Calculated properties

crystal & system & method & remark & result \\
\hline
N in place of Si at the interface of PtSi(001) on Si(001) & 0.84×10¹⁴ per cm² & r²SCAN & another sort of site lies lower; an idealized interface; this method failed its lab check & energy relative to the main interface site (in place of Si, in the interior of Si) 1.83 eV; energy relative to the main interface site (as an interstitial, in the interior of Si) 1.62 eV; energy relative to the main interface site (in place of Si, in the seventh atomic layer of Si) 1.82 eV; energy relative to the main interface site (in place of Si, in the third atomic layer of Si) 1.06 eV; energy relative to the main interface site (in place of Si, in the first atomic layer of Si) 0.05 eV; energy relative to the main interface site (as an interstitial, in the interface) -1.18 eV \\
C49-TiSi2(021)/Si(110):Ga_Si, interface site & 1.19×10¹⁴/cm² & HSE & the contact is strongly strained; an idealized interface; the same calculation in r2SCAN failed its lab check & energy relative to the main interface site (in place of Si, in the interior of Si) 1.21 eV; energy relative to the main interface site (in place of Si, in the third atomic layer of Si) 0.76 eV; energy relative to the main interface site (in place of Si, in the first atomic layer of Si) 0.00 eV; energy relative to the main interface site (in place of Si, in the interior of C49-TiSi2) 0.28 eV \\
Sn_Si at the NiSi2(001)/Si(001) interface & 1.69×10¹⁴/cm² & r²SCAN & an idealized interface; this method failed its lab check & energy relative to the main interface site (in place of Si, in the interior of Si) 0.02 eV; energy relative to the main interface site (in place of Si, in the seventh atomic layer of Si) 0.00 eV; energy relative to the main interface site (in place of Si, in the third atomic layer of Si) 0.00 eV; energy relative to the main interface site (in place of Si, in the second atomic layer of Si) 0.14 eV; energy relative to the main interface site (in place of Si, in the first atomic layer of Si) 0.38 eV; energy relative to the main interface site (in place of Si, in the second atomic layer of NiSi2) 0.20 eV \\
Sb_Si substitutional impurity at the Ti5Si3(10-11)∥Si(001) interface & 1.69×10¹⁴/cm² & r²SCAN & the contact is strongly strained; an idealized interface; this method failed its lab check & energy relative to the main interface site (in place of Si, in the interior of Si) 0.64 eV; energy relative to the main interface site (in place of Si, in the seventh atomic layer of Si) 0.58 eV; energy relative to the main interface site (in place of Si, in the third atomic layer of Si) 0.05 eV; energy relative to the main interface site (in place of Si, in the second atomic layer of Si) 0.17 eV; energy relative to the main interface site (in place of Si, in the first atomic layer of Si) 0.00 eV; energy relative to the main interface site (in place of Si, in the second atomic layer of Ti5Si3) 0.16 eV \\
Ge_Si at the B-type NiSi2/Si(111) interface & 1.95×10¹⁴/cm² & r²SCAN & an idealized interface; this method failed its lab check & energy relative to the main interface site (in place of Si, in the interior of NiSi2) 0.48 eV \\
S-for-Ge/Si substitution at the NiSi0.5Ge0.5(10-1)/Si0.5Ge0.5(111) heterointerface & 1.88×10¹⁴/cm² & HSE & another sort of site lies lower; an idealized interface; the same calculation in r2SCAN failed its lab check & energy relative to the main interface site (in place of Ge, in the interior of Si0.5Ge0.5) 3.08 eV; energy relative to the main interface site (in place of Ge, in the third atomic layer of Si0.5Ge0.5) 2.28 eV; energy relative to the main interface site (in place of Ge, in the first atomic layer of NiSi0.5Ge0.5) 0.00 eV; energy relative to the main interface site (in place of Ge, in the interior of NiSi0.5Ge0.5) 1.93 eV \\
C in place of Si at the interface of SiO2 on Si(001), model with a dimer & 1.69×10¹⁴ per cm² & r²SCAN & energies inside the oxide are probably several eV too high; an idealized interface; this method failed its lab check & energy relative to the main interface site (in place of Si, in the interior of Si) 0.87 eV; energy relative to the main interface site (in place of Si, in the sixth atomic layer of Si) 0.79 eV; energy relative to the main interface site (in place of Si, in the third atomic layer of Si) 0.68 eV; energy relative to the main interface site (in place of Si, in the second atomic layer of Si) 0.00 eV; energy relative to the main interface site (in place of Si, in the first atomic layer of Si) 2.41 eV; energy relative to the main interface site (in place of Si, in the interior of SiO2) 5.54 eV \\
N_Ge or N_Si at the Ge/Si(110) interface & 1.59×10¹⁴/cm² & HSE & another sort of site lies lower & energy relative to the main interface site (in place of Si, in the interior of Si) 0.17 eV; energy relative to the main interface site (as an interstitial, in the interface) -0.30 eV; energy relative to the main interface site (in place of Si, in the second atomic layer of Si) 0.09 eV; energy relative to the main interface site (in place of Si, in the first atomic layer of Si) 0.00 eV; energy relative to the main interface site (in place of Ge, in the interior of Ge) 0.59 eV \\
C_P at the TiN(001)/InP(001) interface & 1.43×10¹⁴/cm² & r²SCAN & an idealized interface; this method failed its lab check on Si and Ge & energy relative to the main interface site (in place of P, in the interior of InP) 0.78 eV; energy relative to the main interface site (in place of P, in the seventh atomic layer of InP) 0.55 eV; energy relative to the main interface site (in place of P, in the third atomic layer of InP) 0.00 eV; energy relative to the main interface site (in place of P, in the first atomic layer of InP) 0.27 eV \\
Cl as an interstitial at the interface of NiSi(101) on Si(111) & 1.95×10¹⁴ per cm² & HSE & another sort of site lies lower; a lone dopant may differ; an idealized interface; the same calculation in r2SCAN failed its lab check & energy relative to the main interface site (as an interstitial, in the interior of Si) 2.28 eV; energy relative to the main interface site (in place of Si, in the first atomic layer of NiSi) -1.04 eV; energy relative to the main interface site (as an interstitial, in the interface) 0.00 eV; energy relative to the main interface site (as an interstitial, in the interior of NiSi) 4.64 eV \\
Bi replacing N at the interface between AlN and the GaN(0001) substrate & 2.85×10¹⁴/cm² & r²SCAN & - & energy relative to the main interface site (in place of N, in the interior of GaN) -0.01 eV; energy relative to the main interface site (in place of N, in the sixth atomic layer of GaN) 0.00 eV; energy relative to the main interface site (in place of N, in the fourth atomic layer of GaN) 0.00 eV; energy relative to the main interface site (in place of N, in the second atomic layer of GaN) 0.01 eV; energy relative to the main interface site (in place of N, in the interior of AlN) 2.09 eV \\
P in place of Ge at the interface of GaAs on Ge(110) & 1.46×10¹⁴ per cm² & r²SCAN & - & energy relative to the main interface site (in place of Ge, in the interior of Ge) 0.13 eV; energy relative to the main interface site (in place of Ge, in the fourth atomic layer of Ge) 0.13 eV; energy relative to the main interface site (in place of Ge, in the second atomic layer of Ge) 0.14 eV; energy relative to the main interface site (in place of Ge, in the first atomic layer of Ge) 0.00 eV \\